DFT results

compound & space group & case & theory & formation energy [eV per atom] \\
\hline
PdTe7O15 & P1 & - & HSE06+D3 & -0.89 \\
MgBeZrSiN4 & Pc & - & r2SCAN meta-GGA & -1.35 \\
ZnSi2Bi2 & I41/amd & - & r2SCAN+rVV10 & 0.25 \\
BiInNbTe5 & P1 & - & r2SCAN+rVV10 & -0.40 \\
Cu4FeTiO6 & P-1 & - & r2SCAN+U & -1.52 \\
Ta3Mn3C & Fd-3m & - & GGA-PBEsol & -0.37 \\
LaAl3Te6 & C2/m & - & r2SCAN+rVV10 & -0.84 \\
CoZnPF & P21/c & - & r2SCAN+rVV10 & -1.20 \\
TiRu2O6 & P42/mnm & NSP calculation & r2SCAN+U & -1.88 \\
W4B & Pmmm & - & r2SCAN meta-GGA & -0.02 \\
Ti5Mn4Al & P4/mmm & - & GGA-PBEsol & -0.29 \\
Rb2NaScBr6 & Fm-3m & - & r2SCAN+rVV10 & -1.97 \\
La5Mn3N8 & P4/mmm & - & r2SCAN meta-GGA & -1.18 \\
CaCdVO3Te & P21 & - & r2SCAN meta-GGA & -2.25 \\
Ti2Mn3Al & P63/mmc & - & GGA-PBEsol & -0.30 \\
GaReI6 & P-1 & - & r2SCAN+rVV10 & -0.29 \\